Computed values

* bare GaN(10-10), ordered monolayer of the thiol C4H10S (R-SH → RS* + H*, R = butyl, H* on a surface anion), 4.06 molecules per nm², 2 per cell: optB88-vdW on rev-vdW-DF2 geometries (remark: not checked against measurements) average reaction energy per adsorbate (uncoated surface and gas as reference, negative = favourable) -3.15 eV
* bare Ni(111), ordered monolayer of the amine C10H6F17N (R-NH2 → RNH2*, R = 1H,1H,2H,2H-perfluorodecyl), 2.4 molecules per nm², 1 per cell: r²SCAN+rVV10 on rev-vdW-DF2 geometries (remark: not checked against measurements) average reaction energy per adsorbate (uncoated surface and gas as reference, negative = favourable) -2.04 eV, work function of the bare surface 5.01 eV
* bare Rh(111), ordered monolayer of the phosphonic acid C6H7O3P (R-PO(OH)2 → RPO3* + H2, R = phenyl), 3.22 molecules per nm², 1 per cell: r²SCAN+rVV10 on rev-vdW-DF2 geometries (remark: not checked against measurements) average reaction energy per adsorbate (uncoated surface and gas as reference, negative = favourable) -1.37 eV, work function of the bare surface 5.25 eV
* bare Re(0001) substrate, ordered monolayer of the amine C4H11N (R-NH2 → RNH2*, R = butyl), 3.81 molecules per nm², 1 per cell: BEEF-vdW on rev-vdW-DF2 geometries (remark: not checked against measurements) average reaction energy per adsorbate (uncoated surface and gas as reference, negative = favourable) -0.89 eV, work function of the bare surface 5.24 eV